First-principles data

| Compound | System | Theory | Remark | Harmonic wavenumber [cm-1] |
|---|---|---|---|---|
| (101) surface of α-cristobalite SiO2 with 4.9 Q³ silanols/nm² | band of the Si-O stretch of OH bonded to Hf and Si (one mode per cell) at the reacting site before the step O-HfCl2(OH)* + H2O → O-HfCl(OH)2* + HCl (earlier: HfCl4 binds at O-H and loses Cl as HCl, then H2O replaces the grafted group's Cl with OH, releasing HCl), 1.6 nm² cell | r²SCAN+rVV10 | such values missed their lab check in r2SCAN+rVV10 | 835 |